First-principles data

MACE-MPA-0+D3(BJ) (machine-learned potential) run on Zn2ZrTiO6 in C2/m (remark: doubtful: the cell and its end members may not have kept one structure) finished: energy relative to the composition-weighted average of ZnZrO3 and ZnTiO3 in their C2/m forms = 14.75 meV atom⁻¹